r²SCAN run on YCoRu (space group Imma) finished: shear modulus = 40.2 GPa, Young's modulus = 110 GPa, Poisson ratio = 0.36, density = 8.22 g/cm³, hydrostatic bulk modulus = 133 GPa, universal anisotropy index = 0.68
r²SCAN+rVV10 run on C8H18N2O4 (space group C2/m) finished: gap slope with pressure = -117 meV/GPa, calculated gap slope with log volume = 1.76 eV, calculated least direct gap slope with log volume = 2.61 eV, hydrostatic bulk modulus = 15.0 GPa
r²SCAN run on Ta3V3Rh2 (space group R32) finished: colour CIELAB (L*) = 87, colour CIELAB (a*) = -2, colour CIELAB (b*) = 5, colour CIELAB (C*) = 6
r²SCAN+U run on CsTi(SO4)2 (space group P-1) finished: volume = 15.8 Å³ per atom